DFT results

GaB₂P₂Sb (space group P3m1) by DFT (r2SCAN) -> orientationally averaged effective hole mass (harmonic average) 0.229 m₀
3R-InCuO₂, +2.25% [0001]/[112̄0] shear strain by DFT-PBEsol (remark: doubtful) -> orientationally averaged effective hole mass (harmonic average) 3.063 m₀
SnZnO₃ (space group R32) by DFT-PBEsol -> orientationally averaged effective hole mass (harmonic average) 1.613 m₀, shear modulus (VRH average) 56.49 GPa, E_Hill 152.6 GPa, single-crystal elastic constant C11 273.6 GPa, single-crystal elastic constant C12 153.4 GPa
BiSrCs (space group P4/nmm), 3 GPa by PBEsol+D3(BJ) -> orientationally averaged effective hole mass (harmonic average) 0.565 m₀
C14H8S6 (space group P21/c), at 1 GPa by r²SCAN+D3(BJ) -> orientationally averaged effective hole mass (harmonic average) 1.965 m₀
B₂PAs (space group I4̄2d), +1.6% uniaxial deformation along [001], cell otherwise fixed by TASK -> orientationally averaged effective hole mass (harmonic average) 0.217 m₀
Zn₃Pb₂Se₃Te₂ (space group R3m), 1 GPa by DFT-PBEsol -> orientationally averaged effective hole mass (harmonic average) 0.406 m₀
C₂₀H₁₄S₂ (space group P2₁/c) by rVV10 -> orientationally averaged effective hole mass (harmonic average) 2.294 m₀
AuKCl₄ (space group C2/c), in the unit cell of RbAuCl₄ by DFT (LDA) -> orientationally averaged effective hole mass (harmonic average) 2.772 m₀
In₃ScSr₂O₈ (space group R3̄m) by r²SCAN+rVV10 (remark: doubtful) -> orientationally averaged effective hole mass (harmonic average) 2.152 m₀
HgCd₅STe₅ (space group Pmm2) by WC -> orientationally averaged effective hole mass (harmonic average) 0.090 m₀
YAlGeO5 (space group Pbam), +1.5% biaxial strain in the (010) plane by DFT (r2SCAN) (remark: doubtful) -> orientationally averaged effective hole mass (harmonic average) 3.559 m₀
Ga₂SeS (space group P2₁/m) by r²SCAN+D3(BJ) -> orientationally averaged effective hole mass (harmonic average) 0.395 m₀, shear modulus (VRH average) 20.90 GPa, E_Hill 48.42 GPa
Mg₂SrTe₃ (space group P3̄m1) by DFT (r2SCAN) -> orientationally averaged effective hole mass (harmonic average) 0.339 m₀, median optical excitation energy 5.016 eV
PbH3Br (space group Cmc21), at 5 GPa by rev-vdW-DF2 -> orientationally averaged effective hole mass (harmonic average) 0.728 m₀
Ag2CdGeSSe3 (space group P1) by DFT (r2SCAN) -> orientationally averaged effective hole mass (harmonic average) 0.245 m₀, total-energy difference E − E(ordered Cm) 1.112 meV/atom